Crystal  System  Functional  Remark  Quadrupole coupling C_Q of ¹¹⁵In [MHz]
amorphous InGaZnO₄ cooled from the melt at 3 K/ps  In atom (bonded to 5 O at 2.09 to 2.23 Å), quenched sample no. 1, free of defects  HSE06 on r2SCAN geometries  such values missed their lab check, which had only other elements; a learned potential made the glass  391